Simulation summary

formula & case & functional & remark & thermodynamic transition level (+2/+1) with respect to the valence band maximum of orthorhombic Hf0.5Zr0.5O2 [eV] \\
\hline
oxygen-vacancy–hydrogen complex near the interface of o-Hf0.5Zr0.5O2(100) grown on a-SiO2 & 5.7 Å into the a-SiO2 from interface 1 & HISS & one site in one model; a metastable level in HSE06; the passivant doesn't stay bonded at the defect; its depth differs with its charge; the same calculation in HSE06 missed its lab check & 1.62 \\